First-principles data

4H-silicon carbide, complex of a gallium-on-silicon substitution and the fluorine interstitial, charge-state-specific ground-state geometry by hybrid DFT (HSE06) (remark: not checked against measurements) -> ΔEf (q = 0) at a hydrostatic volume change ΔV/V0 = -1.5% 312 meV, ΔEf (q = 0) at a hydrostatic volume change ΔV/V0 = +1.5% -305 meV, formation enthalpy change of the defect in charge state 0 with -2% equibiaxial strain in the (001) plane 396 meV, formation enthalpy change of the defect in charge state 0 with +2% equibiaxial strain in the (001) plane -384 meV, change in defect formation energy at -1% strain under uniaxial stress along [100] for charge state 0, most favorable orientation 67 meV, change in defect formation energy at +1% strain under uniaxial stress along [100] for charge state 0, most favorable orientation -94 meV
PF₃-precovered (1.7 nm⁻²), Si-terminated NiSi₂(111) with adsorbed SiH₂Cl, surface cell area 1.15 nm² by rev-vdW-DF2 (remark: an adsorbed state may be short-lived) -> sum of net atomic Bader charges over the adsorbate -0.07 e, ΔWF on adsorption 0.21 eV, top harmonic vibrational frequency of the adsorbed species 2137 cm^-1
Sb_3 adsorbed on TMS-functionalized α-cristobalite SiO₂(101) (2.4 O-TMS and 2.4 OH groups per nm²), most stable 3D or vertical isomer by r2SCAN+rVV10 (remark: may include a change of the surface itself; an atom lies within the surface) -> closest Sb···Sb contact within the cluster 2.71 Å, shortest interatomic distance to H in the surface 3.00 Å, qB(cluster) 0.10 e, μ_spin(cluster), Hirshfeld 0.9 μB, energy to detach the cluster from the support with its shape held frozen (positive if bound) 0.48 eV
hydroxylated β-Ga2O3(010), with 5.8 terminal OH and 5.8 bridging OH per nm², reaction O-H* + GaBr3 → O-GaBr2* + HBr (first ligand exchange), 1.37 nm² cell by transition-state theory on r2SCAN+rVV10 (remark: this method missed its lab check on barriers; a lower path may exist; the products lie above the transition state; the saddle may be that of another motion) -> lg(k/s⁻¹), intermediate → TS, at 100 °C 3.4, lg(k/s⁻¹), intermediate → TS, at 200 °C 5.6, lg(k/s⁻¹), intermediate → TS, at 300 °C 7.1, lg(k/s⁻¹), intermediate → TS, at 400 °C 8.2
Pca2₁ Hf₀.₂₅Zr₀.₇₅O₂ with 6.25% Si on the cation sites, mechanically free, single Zr₂₃Hf₇Si₂O₆₄ SQS, monodomain, long axis as 1, polarization as 3, sign of P taken from the fluorite reference by hybrid DFT (HSE06) (remark: not checked against measurements; the polar phase is strongly distorted; a more distorted form of the stress-free polar phase is lower) -> effective thin-film piezoelectric constant d33,f, clamped in plane, along c -6.25 pm/V
rhombohedral molybdenum disulphide, potassium interstitial by r2SCAN+rVV10 with HSE06 band edges (remark: a lower state may be missing) -> most positive thermodynamically stable charge state 1 e, lowest stable net charge 0.00 e
rutile SnO2 (P42/mnm), Ni on Sn's site, net spin 3 μB at charge -1 and 2 μB at charge -2 by DFT (r2SCAN) (remark: the spin is unsure; such values missed their lab check) -> luminescence band width at 0 K for capture of a hole by the defect with charge -2 0.48 eV
water-induced Si–F scission in Si(OH)₃-F under aqueous conditions, 4 additional explicit water molecules, pure water, associative mechanism by PBE0-D3(BJ)/SMD//B3LYP-D4 (remark: this method missed its lab check; the change with temperature is unreliable) -> log10 k (Eyring, per bond, k in s⁻¹, 80 °C, pure water) 0.8, log10 k (Eyring, per bond, k in s⁻¹, 160 °C, pure water) 1.1
Ti(CH₃)Cl₃* dissociation to Ti(CH₃)Cl₂* + Cl* over I-precovered (5.9 nm⁻²), Si-terminated C54-TiSi₂(111), surface cell area 1.36 nm² by harmonic transition-state theory on rev-vdW-DF2 (remark: this method missed its lab check on clean surfaces' barriers; an adsorbed state may be short-lived; the layer has a lower arrangement that the search missed; may be too fast, as any rise to the separated fragments isn't counted) -> log10 of the forward rate constant in s⁻¹ at 200 °C 7.6, log10 of the forward rate constant in s⁻¹ at 300 °C 8.3, log10 of the forward rate constant in s⁻¹ at 400 °C 8.8
NbAl3 (I4/mmm), D022 structure, in tension along [001], other stresses relaxed by DFT (r2SCAN) (remark: past the first instability in r2SCAN) -> transverse strain along [100] at 17.5% tensile strain -1.2 %, transverse strain along [100] at 20% tensile strain -1.3 %, transverse strain along [100] at 22.5% tensile strain -1.5 %, transverse strain along [100] at 25% tensile strain -1.6 %, transverse strain along [100] at 27.5% tensile strain -1.7 %, transverse strain along [100] at 30% tensile strain -1.8 %
ZnSe (F-43m) with a substitutional indium concentration of 1.4×10²¹ cm⁻³ (6.25% of the zinc sublattice), regularly spaced neutral dopants, constrained to the pristine r2SCAN cell, no SO coupling by DFT (r2SCAN) (remark: not checked against measurements; its carriers are neither clearly free nor bound) -> mean energy of the majority-spin In s level in the conduction band (above the valence band edge) 2.24 eV, bottom of the majority-spin In s level in the conduction band (above the valence band edge) 2.00 eV, top of the majority-spin In s level in the conduction band (above the valence band edge) 2.32 eV, filling of the majority-spin In s level in the conduction band 92 %, share on In of the majority-spin In s level in the conduction band 40 %
surface step CH₃CH* + O* → CH₃C* + OH* on the (100) face of rhodium by harmonic transition-state theory on r2SCAN+rVV10//rev-vdW-DF2 (remark: the same calculation in rev-vdW-DF2 missed its lab check on barriers) -> log10(kf/s⁻¹) at 200 °C, per site at unit coverages 4.5, log10(kf/s⁻¹) at 300 °C, per site at unit coverages 5.9, log10(kf/s⁻¹) at 400 °C, per site at unit coverages 6.9, log10 of the backward rate constant in site⁻¹ s⁻¹ at 300 °C and unit coverages -1.0
(1̄11) surface of β-ZrF₄, reaction Zr(NMe2)2* + F* + HNMe2(g) → Zr(NMe2)3* + HF(g) at a top Zr atom (originally bonded to 6 F), 1.80 nm² surface cell by RPBE//r2SCAN+rVV10 (remark: not checked against measurements; a state may be metastable) -> ligand uptake energy (negative = exothermic) 1.51 eV
rutile TiO2 (P42/mnm), Ga on Ti's site next to Ga on Ti's site, charge -1, spin 1/2, about C2 symmetry, nucleus: O with 2 Ga at 2.04 Å and 1 Ti at 2.16 Å, with the most spin by hybrid DFT (HSE06) (remark: this charge is never the stable one) -> isotropic hyperfine interaction with the oxygen-17 nucleus -53.9 MHz, ¹⁷O anisotropic HFCC A_aniso (A∥ = A_iso + 2A_aniso) -133 MHz, oxygen-17 quadrupole coupling constant (QCC) -13.9 MHz, η 0.03, Voronoi spin population of the atom 0.902 electrons, site-projected net spin of s character (PAW sphere) 0.013 electrons
cubic yttria (No. 206), missing yttrium atom, at the Y site with 6 O neighbors (average distance 2.28 Å), spin moment 2 μB in the +1 charge state and 1 μB in the 0 charge state by HISS -> mass-weighted atomic displacement between the relaxed +1 and 0 charge states 2.78 amu^½ Å, maximum atomic displacement between charge states +1 and 0 0.18 Å
interstitial H in the GeO₂/Ge(001) interface region, host a-GeO₂, depth from interface 2: 1.9 Å, bonded neighbors: 1 O at q = +1, 1 Ge at q = -1 by HISS (remark: one site in one model; shallow levels aren't counted) -> q for all EF within the Ge band gap 1 e
Ga-Zn-O in the amorphous phase (Ga:Zn at. ratio 1:5), random atom, in the absence of defects by LAK ΔSCF on r2SCAN geometries (remark: not checked against measurements; a learned potential made the glass) -> O 1s core-level binding energy shift relative to the O average in the defect-free film (maximum over 56 sites) 0.92 eV, 1σ scatter in ΔEB(O 1s) over 56 sites 0.31 eV, O 1s core-level binding energy shift relative to the O average in the defect-free film, averaged over the 3 sites bonded to 2 Ga and 1 Zn 0.45 eV, O 1s core-level binding energy shift relative to the O average in the defect-free film, averaged over the 6 sites bonded to 1 Ga and 2 Zn -0.09 eV, O 1s core-level binding energy shift relative to the O average in the defect-free film, averaged over the 22 sites bonded to 1 Ga and 3 Zn 0.23 eV, mean O 1s binding energy of the 24 sites bound to 4 Zn minus that of all O atoms in the defect-free film -0.02 eV
baddeleyite (zirconium dioxide), complex of a lanthanum-on-zirconium substitution and a tantalum-on-zirconium substitution, spin-1/2 center with charge +1 and roughly C1 symmetry by DD-PBE0 on HSE06 geometries (remark: a lower, rearranged state exists) -> N↑ − N↓ summed over all La atoms 0.02 electrons, N↑ − N↓ summed over all O atoms 1.02 electrons, N↑ − N↓ summed over all Ta atoms -0.02 electrons, N↑ − N↓ summed over all Zr atoms -0.02 electrons
polar α-In₂Se₃-type monolayer In₂Te₃ covered with a monolayer of ZrS₂, 2×2/√3×√3 stacking, 30° rotation, mismatch taken up by the polar layer, its dipole and fourfold-coordinated side facing ZrS₂ by rev-vdW-DF2 with spin-orbit coupling (remark: not checked against measurements; rough, as the gap is nearly or fully closed) -> valence band maximum relative to the vacuum above (at 0.27 of the way from Γ to K in the supercell's folded zone) -5.418 eV, layer 1 contribution to the VBM (layers counted from the bottom) 5 %, layer 2 contribution to the VBM (layers counted from the bottom) 95 %, EC(supercell Γ) − E_vac(top) -5.525 eV, layer-resolved CBM weight (layer 1, numbered bottom to top) 91 %, layer-resolved CBM weight (layer 2, numbered bottom to top) 9 %
TiN(100) (clean surface), Cl atom (in Cl3Si; bonded to Si) of the adsorbed product of the step SiCl3* → SiCl2* + Cl* (earlier: Si2Cl6 dissociates at its bond to SiCl3; SiCl3 = trichlorosilyl), adsorption density 0.86 nm⁻² by RPBE ΔSCF on r2SCAN+rVV10 geometries (remark: not checked against measurements; the program warned about the relaxation's electronic state; the product may have lower forms; a charge-transfer final state, so the main line may lie higher) -> ΔBE(Cl 2p3/2) vs. Cl bonded to Si in Si₂Cl₆(g) (adsorbate-free surface work function Φ added) -4.04 eV
monoclinic (P21/c) Hf0.5Zr0.5O2 with Y on 9.38% of the cation sites and V on 9.38% of the cation sites, stress-free, one quasi-random Hf13Zr13Y3V3O64 cell by r2SCAN+rVV10 -> density 7.349 g cm⁻³, effective polar phonon wavenumber 319 cm^-1
Cu₂O(111) (clean surface), surface Cu atom (bonded to 2 H and O, and to C of the adsorbate; 0.6 Å below the adsorbate-free surface's top heavy atom) beside reacted ZnEt2 (split into C2H5Zn (on Cu and O) and C2H5O (with O from the slab, with no bond to the surface)), adsorption density 0.81 nm⁻² by r2SCAN on r2SCAN+rVV10 geometries (remark: another termination may be more stable; the surface is metastable, as it has a lower form; includes a rearrangement of the slab; other products may be lower) -> net Bader charge of the copper atom in the ground state 0.52 e, Bader charge of Cu with the core hole (hole charge included) 1.05 e
Fe adatom on single-layer 1T-HfS₂ by transition-state theory on PBEsol with r2SCAN+rVV10's prefactor (remark: the same calculation in r2SCAN+rVV10 missed its lab check on barriers) -> hopping rate per path in the easiest direction at 25 °C 6.2e-12 s⁻¹, hopping rate per path in the easiest direction at 100 °C 4.1e-07 s⁻¹, hopping rate per path in the easiest direction at 250 °C 0.13 s⁻¹, hopping rate per path in the easiest direction at 400 °C 140 s⁻¹
amorphous In-Ga-Zn-O (In:Ga:Zn = 10:1:1), O atom (neighbours In at 2.07 Å (which has 5 O), In at 2.12 Å (5 O), In at 2.18 Å (6 O), In at 2.22 Å (6 O)), undefected host, quenched structure no. 6 by DFT (r2SCAN) (remark: not checked against measurements; a learned potential made the glass) -> ΔEB(O 1s, initial state) with respect to the pristine-film O average 0.06 eV
AlN(10-10), with one F on each top Al and one H on each top N, Hf atom (bonded to 4 N, and to 2 F of the surface) of intact adsorbed Hf(NMe2)4, adsorption density 1.08 nm⁻² by r2SCAN ΔSCF on r2SCAN+rVV10 geometries (remark: not checked against measurements; less sure for a transition metal in a compound) -> Hf 4f7/2 binding energy shift relative to Hf bonded to 4 N in gas-phase Hf(NMe2)4 1.39 eV, Hf 4f7/2 ΔBE (initial state) relative to Hf bonded to 4 N in gaseous tetrakis(dimethylamino)hafnium 2.22 eV, final-state part of the Hf 4f7/2 CLS vs. Hf bonded to 4 N in gas-phase TDMAH -0.83 eV
In-Ga-O in the amorphous phase (In:Ga at. ratio 1:1), In atom (bonded to 6 O; 3.43 Å from the defect) at interstitial H (charge -1; as a hydroxyl; nearest metals Ga at 2.4 Å, Ga at 2.6 Å, Ga at 2.6 Å, In at 2.7 Å and In at 3.4 Å) by DFT (r2SCAN) (remark: not checked against measurements; a learned potential made the glass; metals trap two of the electrons, and in HSE06 such forms are almost never as stable as charge +1; without the cell's charged background, about 0.2 eV higher per unit of positive charge; with the core hole its sign may differ) -> ΔEB(In 1s, initial state) with respect to the pristine-film In average 0.33 eV, initial-state chemical shift of the In 1s XPS binding energy from the same atom's defect-free value 0.12 eV
amorphous InGaZnO4 of low density (5.53 g/cm³), O atom (neighbours Ga at 1.86 Å (which has 4 O), In at 2.10 Å (4 O), In at 2.14 Å (5 O)), defect-free, quenched sample 6, 1 eV broadening, energy scale calibrated to ZnO's measured peak by r2SCAN with a full core hole (remark: such values missed their lab check; a learned potential made the glass) -> E_onset (O K-edge, σ = 0.25 Mb) 531.75 eV, E_centroid (O K-edge XAS, 528–548 eV) 538.24 eV, E_peak of the O K-edge absorption (single peak) 534.5 eV
Si(100)-(2×1) with the dangling bond of each dimer atom saturated by H, band of the skeletal bend at CH bonded to two C (the higher in wavenumber of 2 such; one mode per cell) at the reacting site after the step Si-H* + CoCp2 → Si-C5H5* + CoH(C5H5), cell area 1.2 nm² by rev-vdW-DF2 (remark: the product may have lower forms) -> harmonic frequency 807 cm^-1
an O vacancy near the interface of amorphous La2O3 on amorphous SiO2, 1.5 Å into the amorphous La2O3 from interface 2, at a site bonded to 4 La, Fermi level at the VBM of amorphous La2O3, against O2 molecules by DFT (r2SCAN) (remark: one site in one model; a nearby site is lower; a lower state of another sort isn't counted; a lower structure may be missing; not checked against measurements) -> E_f (q = +2) 0.74 eV
HZO (No. 7), complex of an aluminum-on-hafnium substitution and a tungsten-on-hafnium substitution, polar orthorhombic phase, Hf and Zr in alternate (001) planes, charge -1, spin 1, about C1 symmetry, nucleus: O with 1 W at 2.06 Å, 1 Hf at 2.13 Å and 1 Zr at 2.14 Å, 2.06 Å from the atom with the most spin by hybrid DFT (HSE06) -> isotropic hyperfine interaction with the oxygen-17 nucleus 2.48 MHz, ¹⁷O anisotropic HFCC A_aniso (A∥ = A_iso + 2A_aniso) 2.41 MHz, oxygen-17 quadrupole coupling constant (QCC) 2.71 MHz, η 0.84, Voronoi spin population of the atom 0.078 electrons, site-projected net spin of s character (PAW sphere) -0.001 electrons
gaseous Al(N(CH3)2)2(CH3S) by ωB97X-D3(BJ) -> total dipole moment 1.88 D
initially bare W(100), after adsorbing 20.0 F per nm², 0.80 nm² cell by rev-vdW-DF2//r2SCAN+rVV10 (remark: a rebuilt layer, which a real surface needn't reach; r2SCAN+rVV10 missed its lab check on level shifts; r2SCAN+rVV10's magnetism here may be an artefact) -> electronic work function 6.05 eV, Δφ vs. the unmodified surface 1.48 eV